Calculated properties

Q: What does DFT-r2SCAN give for W$_{2}$TaSi$_{6}$ in C222, No. 21?
A: The heat of formation is -0.30 eV atom⁻¹.

Q: What does G0W0 from r2SCAN give for Sn$_{3}$SbTe$_{2}$ in P$\bar{3}$m1, No. 164 (start: r²SCAN)?
A: The inelastic lifetime τ of 2 eV electrons in the G0W0 approximation is 14.5 fs, the λ$_{IMFP}$ of electrons at an energy of 2 eV (G0W0) is 18.2 nm, the inelastic lifetime τ of 2 eV holes in the G0W0 approximation is 8.6 fs, the hot-hole inelastic mean free path λ$_{h}$ at 2 eV from one-shot GW is 6.8 nm and the λ$_{IMFP}$ of electrons at an energy of 5 eV (G0W0) is 2.8 nm.

Task: estimate the DFT-HSE06 result for Sc$_{2}$YN$_{3}$ in P$\bar{3}$m1, No. 164.
Answer: lattice contribution to the thermal conductivity at 300 K, maximum over all directions (Boltzmann transport, HSE06) 16.77 W m-1 K-1

Q: What does DFT-r2SCAN give for Zr4O5N2 in Cc (temperature: 300)?
A: The lattice thermal conductivity along [001] at 300 K obtained by solving the BTE with r2SCAN force constants is 4.03 W m-1 K-1.

Q: What does r2SCAN+rVV10 give for SnBaTl$_{2}$Te$_{4}$ in P$\bar{4}$2$_{1}$c, No. 114 (temperature: 300)?
A: The max. principal κ$_{L}$ (300 K, BTE, r2SCAN) is 0.29 W m-1 K-1, the isotopically pure average lattice thermal conductivity at 300 K (r2SCAN, BTE) is 0.27 W m-1 K-1, the fractional four-phonon contribution to the inverse lifetime of heat-carrying phonons at 300 K from Boltzmann transport theory at the r2SCAN level is 16.0 %, the Λ at κ$_{cum}$/κ$_{L}$ = 0.5 (r2SCAN phonon BTE, 300 K) is 2.7 nm, the a-axis lattice thermal conductivity at 300 K (r2SCAN, phonon BTE) is 0.29 W m-1 K-1 and the b-axis lattice thermal conductivity at 300 K from the Boltzmann transport equation with r2SCAN is 0.29 W m-1 K-1.

Q: What does DFT-HSE06 give for MnZnS$_{2}$ in P$\bar{4}$m2, No. 115?
A: The theoretical direct gap E$_{g}$^dir is 3.46 eV, the density is 3.64 g/cc and the energy relative to competing phases is 10 meV per atom.

Task: estimate the r2SCAN+U result for the (0001) surface plane of CoNi$_{2}$CsO$_{6}$ in P$\bar{3}$1m, No. 162 (without spin polarization).
Answer: valence band maximum below the vacuum level 3.36 eV

Q: What does DFT-HSE06 give for Lu4HfGe2O12 in Cm?
A: The magnetic moment per atom is 0.00 μB/atom.